DFT results

Within r2SCAN+rVV10 on rescaled rev-vdW-DF2 geometries, substitutional W at the Al site 2.2 Å below the Al/Ir-terminated IrAl(110) surface (remark: the same calculation in rev-vdW-DF2 missed its lab check on pure metals) is found to have a W-for-Al substitution energy vs. solid tungsten and aluminum of 2.53 eV and an energy change on moving the impurity to this site from an equivalent site 4.4 Å below the surface of -1.08 eV. Within BEEF-vdW on rescaled rev-vdW-DF2 geometries, Mg-substituted Rh(110) (one host atom replaced in the top layer) (remark: the same calculation in rev-vdW-DF2 missed its lab check on pure metals) is found to have a Mg-for-Rh substitution energy vs. solid magnesium and rhodium of -1.71 eV and an energy change on moving the impurity to this site from an equivalent site 5.2 Å below the surface of -0.82 eV.